DFT results

GdSbBr6 (R3) by r2SCAN+rVV10 (remark: the magnetic order is undecided) → net spin moment 0.88 μ_B/atom
Ni5Be3Si4 (R-3m) by r2SCAN → net spin moment 0.00 μ_B/atom
ReHfCsO₆ (Imma) by r2SCAN → net spin moment 0.00 μ_B/atom
trigonal BaBi<sub>2</sub>Pt<sub>2</sub>Sc (No. 156) by r2SCAN+rVV10 → net spin moment 0.00 μ_B/atom
InTe (F-43m) by r2SCAN+rVV10 → net spin moment 0.00 μ_B/atom
triclinic Ba<sub>4</sub>N<sub>7</sub> (No. 2) by r2SCAN+rVV10 → net spin moment 0.00 μ_B/atom
cubic NbNiTl (No. 216) by r2SCAN+rVV10 → net spin moment 0.00 μ_B/atom
D022-TiGa3 (I4/mmm) by r2SCAN → net spin moment 0.00 μ_B/atom